compound & symmetry & system & method & remark & result \\
\hline
amorphous phase of In-Ga-Zn-O with 4:1:1 cation stoichiometry & - & O atom (of those within 4 Å) whose 1s level changes most at an O vacancy (charge +2) & r²SCAN with half a core hole & such values missed their lab check; a learned potential made the glass; some sites include a lasting rearrangement of the glass & shift of the onset of the O K-edge absorption (relative to the same atom without the defect, mean over the 3 sites where it's bonded to 2 In and 1 Ga) -0.33 eV; shift of the onset of the O K-edge absorption (relative to the same atom without the defect, mean over the 3 sites where it's bonded to 2 In, 1 Ga and 1 Zn) -0.36 eV; shift of the onset of the O K-edge absorption (relative to the same atom without the defect, mean over the 3 sites where it's bonded to 3 In) -0.21 eV; shift of the centroid of the O K-edge absorption (relative to the same atom without the defect, mean over 16 sites) -0.16 eV; shift of the centroid of the O K-edge absorption (relative to the same atom without the defect, lowest of 16 sites) -0.60 eV; shift of the centroid of the O K-edge absorption (relative to the same atom without the defect, highest of 16 sites) 0.80 eV \\
Si DB backed by three C atoms near the interface of SiO2 with the polar faces of 4H-SiC, interface model 3 & - & 0.6 Å into the 4H-SiC from interface 1, the Si face, (0001), of 4H-SiC against SiO2, total charge +1, reaction: Si-H + H on an anion → bare Si + H2 & r²SCAN + transition-state theory with a kT/h prefactor & one path at one site in one model; the same calculation in HSE06 missed its lab check & log10 of the zero-point-corrected reverse rate per second (at 125 °C) 6.9; log10 of the zero-point-corrected reverse rate per second (at 400 °C) 9.6 \\
α-cristobalite SiO2(101) with 4.9 single silanols per nm² & - & Al atom (in C4H10AlO4; bonded to O and C, and to 2 O of the surface) of the adsorbed product of the step O-AlMe(OiPr)* + O3 → O-Al(OiPr)(CH2-OOOH)* (earlier: AlMe2(OiPr) monomer binds at O-H and loses Me as CH4), coverage 0.61 per nm² & r²SCAN ΔSCF on r²SCAN+rVV10 geometries & its lab check passed, but had no case like this; its calibration, in a metal, may not carry over; the product may have lower forms & core-level Al 2p3/2 binding energy (from the vacuum level of the adsorbate-free surface, calibrated to one measured line) 79.71 eV \\
3C-silicon carbide & - & point defect La_Si, neutral, 1 unpaired electron, 1e20 defects/cm³ & r²SCAN + T-matrix and Boltzmann transport & this method missed its lab check; leaves out scattering by the defect's spin or reorientation & mean phonon-defect scattering rate (2 THz) 28 ns⁻¹; mean phonon-defect scattering rate (3 THz) 110 ns⁻¹; mean phonon-defect scattering rate (4 THz) 170 ns⁻¹; mean phonon-defect scattering rate (6 THz) 65 ns⁻¹; mean phonon-defect scattering rate (8 THz) 110 ns⁻¹; mean phonon-defect scattering rate (12 THz) 88 ns⁻¹ \\
scission of chemisorbed CH3CH2CH3 into adsorbed CH3CH2CH2 and adsorbed H on CsCl-type RuSi(110) with Ru/Si termination & - & - & RPBE//rev-vdW-DF2 & not checked against measurements & reaction energy (each species adsorbed separately) 0.92 eV \\
beta-gallium oxide & - & point defect N_O, threefold (two tetrahedral Ga neighbors) O site, charge -1, no free-carrier scattering, 1e20 defects/cm³, averaged over directions & r²SCAN + T-matrix and Boltzmann transport & this method missed its lab check on dopants that give free carriers; the defect's scattering is probably a little low; probably a little high, from the phonon mesh & reduction of the lattice thermal conductivity at 300 K 3.4 %; added thermal resistivity at 300 K 1.9 m K/kW \\
single O2 molecule in an interstitial position in amorphous 5:1 Ga-Zn oxide & - & at a site beside a void where it rests at charge 0 as a triplet O2 molecule, with O bonded to Zn at 2.46 Å, and O bonded to no metal & DFT (r2SCAN) & a learned potential made the glass; not checked against measurements, and a related check on crystals missed; one site in one model & effective correlation energy U 0.15 eV \\
the aqueous cleavage of the Si-F bond of SiH(SiH3)2-F (a cluster model of silicon after a halogen's etch) by acid hydrolysis with H3O⁺ & - & 3 further explicit waters, etchant at 1 mol/L, associative path & r²SCAN-D4/SMD//B3LYP-D4 & this method missed its lab check; the change with temperature is unreliable; probably too high, as the hydronium must stay beside the bond & log10 of the Eyring rate per bond in s⁻¹ (80 °C, 1 mol/L of etchant) -1.3; log10 of the Eyring rate per bond in s⁻¹ (160 °C, 1 mol/L of etchant) -0.6 \\
HfO2 & Pca21 & C on O's site next to Ti on Hf's site, in its lowest form at each charge & DD-r²SCAN & the pair may not be bound; the supercell may bias an open shell's anisotropy; not checked against measurements & slope of the formation energy with tensile biaxial strain in the (001) plane (charge -3, Fermi level at the valence band top) -191 meV/%; slope of the formation energy with tensile strain under uniaxial stress along [100] (charge -3, Fermi level at the valence band top) -5 meV/% \\
initially bare Si0.5Ge0.5(100), with buckled dimers (p(2×2)), after adsorbing 1.6 F per nm² & - & 1.23 nm² cell & r²SCAN+rVV10 & one random arrangement of the alloy & mean Bader charge before the modification (surface Si bonded to 1 F of the added atoms) 0.12 e; mean Bader charge after the modification (surface Si bonded to 1 F of the added atoms) 1.02 e; mean length of the intact back bonds to Ge, Si before the modification (surface Si bonded to 1 F of the added atoms) 2.390 Å; mean length of the intact back bonds to Ge, Si after the modification (surface Si bonded to 1 F of the added atoms) 2.426 Å \\
aqueous complexation of [In(C6H4O2)(H2O)4]⁺ by C6H4O2²⁻ yielding [In(C6H4O2)2(H2O)2]⁻ + 2 H2O & - & ligand, in any protonation state: catecholate & PBE0-D3(BJ)/SMD//B3LYP-D4 with 12 explicit outer waters & the same calculation in ωB97M-V/SMD missed its lab check; the method's mean absolute error on like measurements is 2.2 log units & log10 of the binding constant at 25 °C 14.2 \\
reaction Ru(cymene)(chd)* → Ru(cyclo[C(CH(CH3)2)CHCHC(CH2)CHCH])(chd)* + H* on Ru(0001) precovered with 3.8 NH per nm² & - & 1.59 nm² cell, chd: 1,3-cyclohexadiene, cymene: p-cymene & r²SCAN+rVV10//rev-vdW-DF2 & the same calculation in rev-vdW-DF2 missed its lab check on clean surfaces' barriers; any barrier to entering the layer is left out & energy of the transition state relative to the gas-phase reactant -1.13 eV \\